## niobium diboride (space group P6/mmm, No. 191), interstitial Cu (Cuᵢ) diffusion
optB86b-vdW on r²SCAN geometries results
remark: not checked against measurements
in-plane migration barrier, (001) plane: 2.68 eV
activation energy for migration in three dimensions: 2.80 eV
formation energy of the highest transition state for Cu migration, referenced to bulk Cu: 8.73 eV
ΔE (true interstitial − most stable form, on a host atom's site): 2.53 eV
interstitial migration energy E_m along a path that never takes a substitutional site: 0.16 eV

## the reaction CH2CCH* → CH2C* + CH* on Co(0001)
optB88-vdW//rev-vdW-DF2 results
remark: the same calculation in rev-vdW-DF2 missed its lab check
barrier height from the adsorbed reactant to the transition state: 1.03 eV

## OH-terminated amorphous TiO₂ (4.1 OH nm⁻²), MoO2Br2 adsorbed, 1.46 nm² supercell, gas pressure 10 Pa
transition-state theory on HSE06-D3(BJ)//r²SCAN+rVV10 results
remark: not checked against measurements; one patch of a glass that a learned potential made
log10 of the equilibrium fractional coverage by the intact molecule at 250 °C, ignoring reactions: -2.8

## an adlayer of OH on Al/Ir-terminated IrAl(110), 1.02 nm² cell
r²SCAN+rVV10//rev-vdW-DF2 results
remark: not checked against measurements; the surface itself rearranges
average formation energy per adsorbate with respect to H₂O and H₂ gases, 11.7 adsorbates/nm²: -0.73 eV
average formation energy per adsorbate with respect to H₂O and H₂ gases, 13.7 adsorbates/nm²: -0.69 eV
average formation energy per adsorbate with respect to H₂O and H₂ gases, 15.6 adsorbates/nm²: -0.64 eV

## decomposition of adsorbed SiIN(C(CH₃)(NCH(CH₃)₂))(CH(CH₃)₂) to adsorbed N,N'-diisopropylacetamidinate and adsorbed SiI on the Ni termination of δ-Ni₂Si(100) (indexed with b < a < c), iPr-amd: N,N'-diisopropylacetamidinate
rev-vdW-DF2 results
remark: not checked against measurements; a bond is so stretched that an adsorbate may be little more than its pieces
reaction energy with each species adsorbed separately: 0.01 eV

## gas-phase reaction Ru(EtCp)(dmpd) + H2O → Ru(EtCp)(OH) + Hdmpd, dmpd: 2,4-dimethylpentadienyl
ωB97M(2)//PBE0-D3(BJ) results
remark: not checked against measurements
reaction enthalpy at 298 K: 213.9 kJ/mol

## low-density amorphous InGaZnO₄ (5.24 g/cm³), Zn atom (bonded to 4 O; 3.65 Å from the defect) at an O vacancy holding two H (charge 0; as two H on metals; the missing O was bonded to 2 Ga and 1 Zn; nearest metals Zn at 1.7 Å, Ga at 2.0 Å, Ga at 2.7 Å, Zn at 2.8 Å and Zn at 3.5 Å)
HSE06 on r²SCAN geometries results
remark: such values missed their lab check; a learned potential made the glass; includes a lasting rearrangement of the glass
⁶⁷Zn NMR quadrupolar coupling parameter C_Q: 35.3 MHz

## 4H hexagonal KNbO3, stress-free
LDA results
remark: not checked against measurements; the 4H hexagonal cell's phonons weren't tested
total energy with respect to the perovskite phase: 590.2 meV per formula unit

## gas-phase reaction NH2Cl → NHCl + H
PBE0-D3(BJ) results
length of the N-H bond to the dissociating ligand before dissociation: 1.015 Å
sum of Wiberg-Mayer bond orders to the leaving ligand: 0.88
relaxed force constant of the dissociating bond: 685 N/m
QTAIM charge of the leaving ligand in the reactant: 0.39 e
D_e (frozen fragment geometries): 404 kJ/mol

## gas-phase dissociation MoCp2Me2 → MoCp2Me + CH3
ωB97M-V//ωB97X-D3(BJ) results
remark: not checked against measurements
dissociation energy at 0 K: 1.81 eV

## gaseous C5H5 (SMILES [C]1=CCC=C1)
ωB97M-V//ωB97X-D3(BJ) results
remark: not checked against measurements
adiabatic electron affinity EA_ad: 1.15 eV

## amorphous In-Ga oxide (In:Ga = 2:1), O atom (bonded to 3 In and 1 Ga; 3.33 Å from the defect) at an O vacancy (charge +2; the missing O was bonded to 1 In and 2 Ga; nearest metals Ga at 2.1 Å, In at 2.4 Å, Ga at 2.6 Å, In at 3.3 Å and In at 3.3 Å)
r²SCAN results
remark: not checked against measurements; a learned potential made the glass; without the cell's charged background, about 0.2 eV higher per unit of positive charge; with the core hole its sign may differ
O 1s binding energy shift in the initial-state approximation, relative to the O mean in the pristine film: 0.27 eV
O 1s binding energy shift in the initial-state approximation, relative to the same atom without the defect: 0.14 eV

## gas-phase reaction Al(C2H5)Cl2 → Al(C2H5)Cl + Cl
a collision-limit estimate on PBE0-D3(BJ) with Lindemann falloff results
remark: not checked against measurements
upper-limit log10 k (k in s⁻¹) at 300 °C with 100 Pa of N₂ as bath gas: -26.8

## SiH(CH₃)₃ on Ni(111)
RPBE//rev-vdW-DF2 results
remark: the same calculation in rev-vdW-DF2 missed its lab check
binding energy to the surface (negative if bound): 0.27 eV
energy of formation from CH₄(g), SiH₄(g) and H₂(g): 1.25 eV

## polar orthorhombic (Pca21) ZrO2 with Gd on 6.25% of the cation sites, Ce on 3.12% of the cation sites and compensating vacancies on 1.56% of the O sites, stress-free, one quasi-random Zr29Gd2CeO63 cell, single domain, axis 1 the long one and 3 along the polarization as counted from fluorite
LDA results
remark: not checked against measurements
d33 piezoelectric coefficient: -3.5 pm/V
d31 piezoelectric coefficient: 1.7 pm/V
d32 piezoelectric coefficient: -3.7 pm/V
d15 piezoelectric coefficient: 0.1 pm/V
d24 piezoelectric coefficient: 11.0 pm/V
film piezoelectric modulus d33,f under substrate clamping, along c: -4.23 pm/V

## layered hexagonal GaN doped with 16.7 cat% B, held flat, in-plane lattice fixed to that of wurtzite (0001) at -1% biaxial strain, one Ga₄₀B₈N₄₈ special quasirandom structure
r²SCAN+rVV10 results
unit-cell volume per cation site: 21.91 Å3
c/a axial ratio: 1.802
average in-plane stress (positive = tensile, negative = compressive): -13.0 GPa